Calculated properties

Q: What does HSE give for Sc2NbZn in P4/mmm?
A: The elastic Debye temperature θD is 404.6 K.

Task: estimate the GGA-PBEsol result for WRuIr2 in I-4m2.
Answer: elastic Debye temperature θD 455.3 K

Task: estimate the GGA-PBEsol result for Na2CdGeS4 in I-42m.
Answer: elastic Debye temperature θD 234.8 K

Task: estimate the PET-OMat-S (machine-learned potential) result for In2AlP2N in Cm.
Answer: elastic Debye temperature θD 366.1 K